Computed values

Compound, Case, Functional, Remark, IIR per cell (E ⊥ surface) [km/mol]
amorphous SiO2 with 4.1 OH per nm², "band of the symmetric N-C stretch of CH3 bonded to N (mixed with the rock of CH3 bonded to N; Si-N stretch of N bonded to two C and Si; the higher in wavenumber of 2 such; one mode per cell) at the reacting site after the step O-H* + SiMe2(NMe2)2 → O-SiMe(NMe2)2* + CH4, 1.5 nm² cell", rev-vdW-DF2, "not checked against measurements; one small patch, and a learned potential made the glass; the product may have lower forms", 9.5